First-principles data

Calculations on an O atom (bonded to 2 In and 1 Zn; 3.73 Å from the defect) at interstitial H (charge +1; as a hydroxyl; nearest metals Zn at 2.4 Å, Zn at 2.6 Å, In at 2.7 Å, Ga at 3.0 Å and In at 3.0 Å) in amorphous InGaZnO<sub>4</sub> quenched at 270 K/ps with r2SCAN meta-GGA (remark: such values missed their lab check; a learned potential made the glass; includes a lasting rearrangement of the glass) yield a NQCC C_Q for ¹⁷O of 3.65 MHz and an EFG tensor asymmetry of 0.33.